| crystal | method | remark | ω_max(Γ) [cm^-1] |
|---|---|---|---|
| fluorite-type cobalt disilicide | DFT-r2SCAN | without LO-TO splitting | 348 |